* (0001)-oriented α-Al2O3 with a hydroxylated surface (15.3 bridging OH sites/nm²), gain peak (mostly the bend of OH bonded to two Al and Mo) in the infrared difference spectrum (after less before, reacting groups only, field normal to the surface, 20 cm-1 line width) of the step O-H* + MoOCl4 → O-MoOCl3* + HCl, 1.4 nm² cell: r2SCAN+rVV10 (remark: not checked against measurements; the product may have lower forms) gain in integrated IR intensity per cell, taken as that of one line of matching height 16 km/mol
* hydroxylated m-HfO2(-111) with 2.3 terminal and 2.3 bridging OH groups per nm², gain peak (mostly the antisymmetric deformation of CH3 bonded to Si) in the infrared difference spectrum (after less before, reacting groups only, field normal to the surface, 20 cm-1 line width) of the step O-H* + SiMe3(NMe2) → O-SiMe3* + HNMe2, 1.3 nm² cell: r2SCAN+rVV10 (remark: not checked against measurements; the product may have lower forms) gain in integrated IR intensity per cell, taken as that of one line of matching height 8.4 km/mol
* Si(001)-2×1 with all other surface sites capped by H, gain peak (mostly the Ge-H stretch of GeH bonded to Ge and two Si) in the infrared difference spectrum (after less before, reacting groups only, field normal to the surface, 20 cm-1 line width) of the step NH3(g) → NH2* + H* (at the two atoms of one dimer (bare Ge and bare Ge)), 2.4 nm² cell: r2SCAN+rVV10 (remark: not checked against measurements; this method's intensities are noisy on Si and Ge, and weak ones by twofold or more; the product may have lower forms) gain in integrated IR intensity per cell, taken as that of one line of matching height 20 km/mol
* otherwise H-covered Ge(110), gain peak (mostly the Si-H stretch of SiH3 bonded to Si) in the infrared difference spectrum (after less before, reacting groups only, field normal to the surface, 20 cm-1 line width) of the step Si2H6(g) → Si2H5* + H* (at two bonded surface atoms (bare Ge and bare Ge)), 1.4 nm² cell: r2SCAN+rVV10 (remark: not checked against measurements; this method's intensities are noisy on Si and Ge, and weak ones by twofold or more; the product may have lower forms) gain in integrated IR intensity per cell, taken as that of one line of matching height 51 km/mol
* α-cristobalite SiO2(101) with 4.9 single silanols per nm², gain peak (mostly the antisymmetric C-H stretch of CH3 bonded to N; the lower in wavenumber of 2 such) in the infrared difference spectrum (after less before, reacting groups only, field normal to the surface, 20 cm-1 line width) of the step O-H* + SiMe2(NMe2)2 → O-SiMe(NMe2)2* + CH4, 1.6 nm² cell: r2SCAN+rVV10 (remark: not checked against measurements; the product may have lower forms) gain in integrated IR intensity per cell, taken as that of one line of matching height 21 km/mol
* NH2/NH-terminated β-Si3N4(0001) (6.0 NH2 nm⁻², 6.0 NH nm⁻²), gain peak (mostly the antisymmetric C-H stretch of CH3 bonded to Si) in the infrared difference spectrum (after less before, reacting groups only, field normal to the surface, 20 cm-1 line width) of the step N-H* + SiMe2(NMe2)2 → N-SiMe2(NMe2)* + HNMe2, 1.5 nm² cell: r2SCAN+rVV10 (remark: not checked against measurements; the product may have lower forms) gain in integrated IR intensity per cell, taken as that of one line of matching height 17 km/mol
* (NH2 + H)/AlN(10-10) at full coverage (one NH2 atop each surface Al, one H atop each surface N), gain peak (mostly the N-H stretch of hydrogen-bonded NH bonded to three Al) in the infrared difference spectrum (after less before, reacting groups only, field normal to the surface, 20 cm-1 line width) of the step N-H* + MoO2Cl2 → N-MoO2Cl* + HCl, 0.9 nm² cell: r2SCAN+rVV10 (remark: not checked against measurements; the product may have lower forms) gain in integrated IR intensity per cell, taken as that of one line of matching height 82 km/mol
* bare Ru(0001), gain peak (mostly the scissor of NH2 bonded to N and Ru) in the infrared difference spectrum (after less before, reacting groups only, field normal to the surface, 20 cm-1 line width) of the step N2H4 → NHNH2* + H* (N2H4 dissociates at a bond to H), 1.0 nm² cell: r2SCAN+rVV10 (remark: not checked against measurements; the product may have lower forms) gain in integrated IR intensity per cell, taken as that of one line of matching height 18 km/mol